DFT results

## the reaction MoH2Cp2* + H* → MoH2(Cp)* + CpH* on Si-terminated tetragonal MoSi2(112)
harmonic transition-state theory on rev-vdW-DF2 results
remark: this method missed its lab check on barriers; the path may rise further; only an estimate, as no saddle converged; further bonds break past the saddle
log10 of the forward rate constant in s⁻¹ (200 °C, per site at unit coverages): -4.2
log10 of the forward rate constant in s⁻¹ (300 °C, per site at unit coverages): -1.1
log10 of the forward rate constant in s⁻¹ (400 °C, per site at unit coverages): 1.2
log10 of the backward rate constant in s⁻¹ (300 °C, per site at unit coverages): -14.1

## dissociation of adsorbed SiH2Cl2 into adsorbed SiH2Cl and Cl on Mo(321)
harmonic transition-state theory on optB88-vdW//rev-vdW-DF2 results
remark: the same calculation in rev-vdW-DF2 missed its lab check on barriers; it probably has a faster way to split; the saddle is mainly another motion than the bond's breaking; further bonds break past the saddle
log10 of the forward rate constant in s⁻¹ (200 °C): 12.2
log10 of the forward rate constant in s⁻¹ (300 °C): 12.3
log10 of the forward rate constant in s⁻¹ (400 °C): 12.4
log10 of the backward rate constant in s⁻¹ (300 °C, per site at unit coverages): -16.1
log10 of the reaction probability per collision from the gas (300 °C): 0.0

## H abstraction from adsorbed BH2OC(CH3)(CHC(CH3)(O)), giving BHOC(CH3)(CHC(CH3)(O))* + H*, on Co(0001)
harmonic transition-state theory on r2SCAN+rVV10//rev-vdW-DF2 results
remark: the same calculation in rev-vdW-DF2 missed its lab check on barriers
log10 of the forward rate constant in s⁻¹ (200 °C): 9.6
log10 of the forward rate constant in s⁻¹ (300 °C): 10.3
log10 of the forward rate constant in s⁻¹ (400 °C): 10.8
log10 of the backward rate constant in s⁻¹ (300 °C, per site at unit coverages): 8.5
log10 of the reaction probability per collision from the gas (300 °C): 0.0

## elementary step cyclo[CH(SiI2)CHCHCHCH]* → C5H5* + SiI2* on TiSi(210) (Si termination, cell axes b < c < a)
harmonic transition-state theory on rev-vdW-DF2 results
remark: this method missed its lab check on barriers; close to its periodic image, so may depend on the cell's size; the saddle is mainly another motion than the bond's breaking; further bonds break past the saddle
log10 of the forward rate constant in s⁻¹ (200 °C): 10.6
log10 of the forward rate constant in s⁻¹ (300 °C): 11.0
log10 of the forward rate constant in s⁻¹ (400 °C): 11.3

## surface reaction TiCpCl3(ads) + Al(CH3)2Cl(ads) → TiCpCl2(ads) + Al(CH3)2Cl2(ads) on Al-terminated Al3Ti(110)
harmonic transition-state theory on RPBE//rev-vdW-DF2 results
remark: an adsorbate has partly split; only an estimate, as no saddle converged
log10 of the forward rate constant in s⁻¹ (200 °C, per site at unit coverages): 8.0
log10 of the forward rate constant in s⁻¹ (300 °C, per site at unit coverages): 8.5
log10 of the forward rate constant in s⁻¹ (400 °C, per site at unit coverages): 8.8

## reaction Al(CH3)2(Cp)* → Al(CH3)(Cp)* + CH3* on Al/Co-terminated CoAl(110)
harmonic transition-state theory on optB88-vdW//rev-vdW-DF2 results
remark: the same calculation in rev-vdW-DF2 missed its lab check on barriers; no saddle, as the path falls straight to the products
log10 of the forward rate constant in s⁻¹ (200 °C): 13.0
log10 of the forward rate constant in s⁻¹ (300 °C): 13.1
log10 of the forward rate constant in s⁻¹ (400 °C): 13.1
log10 of the backward rate constant in s⁻¹ (300 °C, per site at unit coverages): 0.8
log10 of the reaction probability per collision from the gas (300 °C): 0.0

## H2* + Br* → HBr* + H* step on the Al/Sc-terminated (111) facet of Al3Sc
harmonic transition-state theory on RPBE//rev-vdW-DF2 results
log10 of the forward rate constant in s⁻¹ (200 °C, per site at unit coverages): 0.2
log10 of the forward rate constant in s⁻¹ (300 °C, per site at unit coverages): 2.4
log10 of the forward rate constant in s⁻¹ (400 °C, per site at unit coverages): 4.0
log10 of the backward rate constant in s⁻¹ (300 °C, per site at unit coverages): 12.5

## reaction TiCl4* + SiI3* → TiCl3* + SiClI3* on Si-terminated C49-TiSi2(021) (axes a < c < b)
harmonic transition-state theory on RPBE//rev-vdW-DF2 results
remark: the surface itself rearranges; an adsorbate has partly split; close to its periodic image, so may depend on the cell's size; DFT didn't follow the whole path
log10 of the forward rate constant in s⁻¹ (200 °C, per site at unit coverages): 4.1
log10 of the forward rate constant in s⁻¹ (300 °C, per site at unit coverages): 5.4
log10 of the forward rate constant in s⁻¹ (400 °C, per site at unit coverages): 6.4

## Cl atom transfer from adsorbed SiCl3CH3 to the Si-terminated Mo3Si(110) surface, leaving SiCl2CH3*
harmonic transition-state theory on RPBE//rev-vdW-DF2 results
remark: the reactant is unbound in this method, so this means little
log10 of the forward rate constant in s⁻¹ (200 °C): 4.4
log10 of the forward rate constant in s⁻¹ (300 °C): 5.7
log10 of the forward rate constant in s⁻¹ (400 °C): 6.6

## the reaction SiH4* → SiH3* + H* on Ru(0001) precovered with 11.8 Si per nm², 1.02 nm² cell
harmonic transition-state theory on rev-vdW-DF2 results
remark: this method missed its lab check on clean surfaces' barriers; an adsorbed state may be short-lived; the layer has a lower arrangement that the search missed
log10 of the forward rate constant in s⁻¹ (200 °C): 9.4
log10 of the forward rate constant in s⁻¹ (300 °C): 9.7
log10 of the forward rate constant in s⁻¹ (400 °C): 10.0

## reaction of adsorbed Cp with adsorbed atomic O to form adsorbed cyclo[CCHCHCHCH] and adsorbed OH on Ir(111)
harmonic transition-state theory on rev-vdW-DF2 results
remark: this method missed its lab check on barriers
log10 of the forward rate constant in s⁻¹ (200 °C, per site at unit coverages): -3.2
log10 of the forward rate constant in s⁻¹ (300 °C, per site at unit coverages): -0.3
log10 of the forward rate constant in s⁻¹ (400 °C, per site at unit coverages): 1.8
log10 of the backward rate constant in s⁻¹ (300 °C, per site at unit coverages): 6.7

## the reaction Al(CH3CH(CH2)CH3)3* + TiCpCl3* → Al(CH3CH(CH2)CH3)3Cl* + TiCpCl2* on Al-terminated γ-TiAl(110)
harmonic transition-state theory on r2SCAN+rVV10//rev-vdW-DF2 results
remark: the same calculation in rev-vdW-DF2 missed its lab check on barriers; the energy of spin polarization is rev-vdW-DF2's; the program warned about an electronic state; a lower minimum lies just before the saddle; only an estimate, as no saddle converged; the slab's lower magnetic state isn't used
log10 of the forward rate constant in s⁻¹ (200 °C, per site at unit coverages): 5.9
log10 of the forward rate constant in s⁻¹ (300 °C, per site at unit coverages): 6.7
log10 of the forward rate constant in s⁻¹ (400 °C, per site at unit coverages): 7.3

## dissociation of adsorbed CH3CHC into adsorbed CH2CHC and H on Ni/Si-terminated NiSi(010) (b < a < c setting)
harmonic transition-state theory on RPBE//rev-vdW-DF2 results
log10 of the forward rate constant in s⁻¹ (200 °C): 2.6
log10 of the forward rate constant in s⁻¹ (300 °C): 4.3
log10 of the forward rate constant in s⁻¹ (400 °C): 5.5
log10 of the backward rate constant in s⁻¹ (300 °C, per site at unit coverages): 3.9

## surface reaction CH3C(O)NCH2* + O* ⟶ CH3C(O)NCH* + OH* on the Ni(111) slab
harmonic transition-state theory on optB88-vdW//rev-vdW-DF2 results
remark: the same calculation in rev-vdW-DF2 missed its lab check on barriers
log10 of the forward rate constant in s⁻¹ (200 °C, per site at unit coverages): -0.9
log10 of the forward rate constant in s⁻¹ (300 °C, per site at unit coverages): 1.6
log10 of the forward rate constant in s⁻¹ (400 °C, per site at unit coverages): 3.4
log10 of the backward rate constant in s⁻¹ (300 °C, per site at unit coverages): 3.8

## on Rh(211), the step Rh(cyclo-CCHCHCHCH)(CO)2(a) → Rh(CO)2(a) + cyclo-CCHCHCHCH(a)
harmonic transition-state theory on r2SCAN+rVV10//rev-vdW-DF2 results
remark: the same calculation in rev-vdW-DF2 missed its lab check on barriers; the saddle has no imaginary mode on a rigid slab; the barrier may be too low, as DFT didn't follow the whole path; the slab's lower magnetic state isn't used
log10 of the forward rate constant in s⁻¹ (200 °C): 4.9
log10 of the forward rate constant in s⁻¹ (300 °C): 6.2
log10 of the forward rate constant in s⁻¹ (400 °C): 7.2
log10 of the backward rate constant in s⁻¹ (300 °C, per site at unit coverages): 3.3

## surface reaction WO2(CH3)Cl* + H* ⟶ WO2Cl* + CH4* on the W(110) slab
harmonic transition-state theory on RPBE//rev-vdW-DF2 results
remark: the saddle is only one stage's, and another may be higher; DFT didn't follow the whole path
log10 of the forward rate constant in s⁻¹ (200 °C, per site at unit coverages): -4.9
log10 of the forward rate constant in s⁻¹ (300 °C, per site at unit coverages): -1.8
log10 of the forward rate constant in s⁻¹ (400 °C, per site at unit coverages): 0.4
log10 of the backward rate constant in s⁻¹ (300 °C, per site at unit coverages): -3.4

## the reaction Ti(CH3)2* + H* → Ti(CH3)* + CH4* on N/Ti-terminated TiN(100)
harmonic transition-state theory on optB88-vdW//rev-vdW-DF2 results
remark: the same calculation in rev-vdW-DF2 missed its lab check on barriers; a lower minimum lies just before the saddle; only an estimate, as no saddle converged
log10 of the forward rate constant in s⁻¹ (200 °C, per site at unit coverages): 8.4
log10 of the forward rate constant in s⁻¹ (300 °C, per site at unit coverages): 9.7
log10 of the forward rate constant in s⁻¹ (400 °C, per site at unit coverages): 10.6

## reaction Al(CH3O)* → Al* + CH3O* on Al-terminated Al3Ta(110)
harmonic transition-state theory on RPBE//rev-vdW-DF2 results
remark: no saddle, as the path falls straight to the products
log10 of the forward rate constant in s⁻¹ (200 °C): 9.8
log10 of the forward rate constant in s⁻¹ (300 °C): 10.4
log10 of the forward rate constant in s⁻¹ (400 °C): 10.8
log10 of the backward rate constant in s⁻¹ (300 °C, per site at unit coverages): 6.8

## reaction chain-C6* → CCCCC* + C* on Co/Si-terminated CoSi(100), chain-C6: a chain of bare carbon atoms
harmonic transition-state theory on optB88-vdW//rev-vdW-DF2 results
remark: the same calculation in rev-vdW-DF2 missed its lab check on barriers; the barrier may be far too high, as the path may not begin at the reactant's lowest pose
log10 of the forward rate constant in s⁻¹ (200 °C): -5.6
log10 of the forward rate constant in s⁻¹ (300 °C): -2.5
log10 of the forward rate constant in s⁻¹ (400 °C): -0.3

## the reaction CHCHCHCHCHCHCC* → CHCHCHCC* + CHCHCH* on Cu(111)
harmonic transition-state theory on r2SCAN+rVV10//rev-vdW-DF2 results
remark: the same calculation in rev-vdW-DF2 missed its lab check on barriers
log10 of the forward rate constant in s⁻¹ (200 °C): -2.4
log10 of the forward rate constant in s⁻¹ (300 °C): 0.3
log10 of the forward rate constant in s⁻¹ (400 °C): 2.2
log10 of the backward rate constant in s⁻¹ (300 °C, per site at unit coverages): 9.7

## reaction cyclo[CH2CH2CH2CH2CH2]* → cyclo[CH2CH2CH2CH2CH]* + H* on N-terminated ε-TaN(10-11)
harmonic transition-state theory on rev-vdW-DF2 results
remark: this method missed its lab check on barriers
log10 of the forward rate constant in s⁻¹ (200 °C): 10.1
log10 of the forward rate constant in s⁻¹ (300 °C): 10.4
log10 of the forward rate constant in s⁻¹ (400 °C): 10.7
log10 of the backward rate constant in s⁻¹ (300 °C, per site at unit coverages): 1.6
log10 of the reaction probability per collision from the gas (300 °C): -0.1

## F atom transfer from adsorbed SiClF to the Si-terminated Mo5Si3(110) surface, leaving SiCl*
harmonic transition-state theory on optB88-vdW//rev-vdW-DF2 results
remark: the same calculation in rev-vdW-DF2 missed its lab check on barriers
log10 of the forward rate constant in s⁻¹ (200 °C): 3.2
log10 of the forward rate constant in s⁻¹ (300 °C): 4.8
log10 of the forward rate constant in s⁻¹ (400 °C): 5.9
log10 of the backward rate constant in s⁻¹ (300 °C, per site at unit coverages): 8.3

## reaction Al(C2H5)* + H* → Al* + C2H6* on Al-terminated θ-CuAl2(001)
harmonic transition-state theory on r2SCAN+rVV10//rev-vdW-DF2 results
remark: the same calculation in rev-vdW-DF2 missed its lab check on barriers; a lower minimum lies just before the saddle
log10 of the forward rate constant in s⁻¹ (200 °C, per site at unit coverages): -2.9
log10 of the forward rate constant in s⁻¹ (300 °C, per site at unit coverages): -0.3
log10 of the forward rate constant in s⁻¹ (400 °C, per site at unit coverages): 1.6

## reaction Al(Cp)* → Al* + (Cp)* on Al-terminated RuAl(100)
harmonic transition-state theory on r2SCAN+rVV10//rev-vdW-DF2 results
remark: the same calculation in rev-vdW-DF2 missed its lab check on barriers; DFT didn't follow the whole path
log10 of the forward rate constant in s⁻¹ (200 °C): 8.3
log10 of the forward rate constant in s⁻¹ (300 °C): 8.9
log10 of the forward rate constant in s⁻¹ (400 °C): 9.4
log10 of the backward rate constant in s⁻¹ (300 °C, per site at unit coverages): 7.7
log10 of the reaction probability per collision from the gas (300 °C): 0.0

## dissociation of adsorbed CH3CH into adsorbed CH3 and CH on the Si-terminated NiSi2(111) surface
harmonic transition-state theory on rev-vdW-DF2 results
remark: this method missed its lab check on barriers
log10 of the forward rate constant in s⁻¹ (200 °C): -7.9
log10 of the forward rate constant in s⁻¹ (300 °C): -4.2
log10 of the forward rate constant in s⁻¹ (400 °C): -1.6
log10 of the backward rate constant in s⁻¹ (300 °C, per site at unit coverages): -5.5

## OSiO(a) → SiO(a) + O(a) on RhAl(110)-Al/Rh
harmonic transition-state theory on rev-vdW-DF2 results
remark: this method missed its lab check on barriers
log10 of the forward rate constant in s⁻¹ (200 °C): 3.3
log10 of the forward rate constant in s⁻¹ (300 °C): 5.0
log10 of the forward rate constant in s⁻¹ (400 °C): 6.1
log10 of the backward rate constant in s⁻¹ (300 °C, per site at unit coverages): 8.6

## the reaction SiCl2OC(CH3)(CHC(CH3)(O))* → acac* + SiCl2* on Si-terminated CoSi2(111), acac: acetylacetonate
harmonic transition-state theory on rev-vdW-DF2 results
remark: this method missed its lab check on barriers
log10 of the forward rate constant in s⁻¹ (200 °C): 7.9
log10 of the forward rate constant in s⁻¹ (300 °C): 9.1
log10 of the forward rate constant in s⁻¹ (400 °C): 10.0
log10 of the backward rate constant in s⁻¹ (300 °C, per site at unit coverages): 11.4